According to TASK, a C vacancy near the interface of SiO2 on the (0001) and (000-1) faces of 4H-SiC (interface 1: SiO2 on Si-face 4H-SiC(0001), depth in SiC: 1.3 Å, nearest neighbors of site: 4 Si) (remark: one site in one model; the defect moves or rebonds away from this site; includes a wider rearrangement of the stack; the same calculation in HSE06 missed its lab check) has an ε(+1/0) − E_VBM, 4H-SiC of 1.35 eV.